Computed values

InAg (Imma, no. 74) by PET-MAD-S 1.6 (machine-learned potential) (remark: doubtful: it relaxed to a cell whose proportions differ from the given one's by over 8%) → V/N 20.6 Å3/atom